First-principles data

* substitutional N on an O site with added H near the amorphous Al2O3/amorphous InGaZnO4 interface, 0.2 Å into the a-InGaZnO4 from interface 1: r²SCAN (remark: one site in one model; includes a wider rearrangement of the stack; not checked against measurements) E_b (positive if bound) vs. interstitial H 4.7 Å into amorphous InGaZnO4, E_F at the conduction band minimum of amorphous InGaZnO4 0.78 eV